Compound	System	Theory	Remark	log10 of net reaction events per site per second at 150 °C, disregarding competing reactions	log10 of net reaction events per site per second at 250 °C, disregarding competing reactions	log10 of net reaction events per site per second at 350 °C, disregarding competing reactions	log10 of net reaction events per site per second at 450 °C, disregarding competing reactions
β-Si$_3$N$_4$(0001) with 6.0 OH/nm² and 6.0 NH/nm²	reaction O-H* + HfCp2Me2 → O-Hf(C5H5)2Me* + CH4 (HfCp2Me2 = bis(cyclopentadienyl)dimethylhafnium), 1.50 nm² periodic slab, gas held at 10 Pa	transition-state theory on r²SCAN+rVV10	this method missed its lab check on sticking probabilities; the slab has a lower form	1.1	0.5	0.2	-0.1